According to rev-vdW-DF2, Al(N(CH3)2)2Cl on Al-terminated NiAl(100) has a minimum Al-Al bond length between adsorbate and surface of 2.52 angstrom, a nearest surface Al distance from adsorbate N of 2.02 angstrom, an intramolecular Al–N bond length of the adsorbed species of 2.01 angstrom, a maximum C-N bond length within the adsorbate of 1.49 angstrom and an intramolecular Al–Cl bond length of the adsorbed species of 2.17 angstrom.
At the rev-vdW-DF2 level, AlH(CH3) on Al3Ta(110) with Al termination and an Cl precoverage of 8.6 per nm² (1.4 nm² cell) (remark: the surface itself rearranges; the layer rearranges into a lower form than its reference; an adsorbed state may be short-lived; the layer has a lower arrangement that the search missed; may include a further rebuilding of the surface) shows a minimum Al-Al bond length between adsorbate and surface of 2.65 angstrom, a nearest surface Ta distance from adsorbate Al of 2.87 angstrom, a nearest surface Al distance from adsorbate H of 1.66 angstrom, an intramolecular Al–C bond length of the adsorbed species of 1.97 angstrom, an intramolecular C–H bond length of the adsorbed species of 1.10 angstrom and an intramolecular Al–H bond length of the adsorbed species of 1.78 angstrom.
According to rev-vdW-DF2, Al(N(CH3)2)2(Me-amd) adsorbed on Al-terminated Ni2Al3(10-11) (Me-amd: N,N'-dimethylacetamidinate) has a minimum Al-Al bond length between adsorbate and surface of 2.56 angstrom, a nearest surface Al distance from adsorbate N of 2.00 angstrom, a nearest surface Al distance from adsorbate C of 2.10 angstrom, a maximum Al-N bond length within the adsorbate of 2.04 angstrom, a maximum C-N bond length within the adsorbate of 1.52 angstrom and a C–C bond length in the adsorbate of 1.53 angstrom.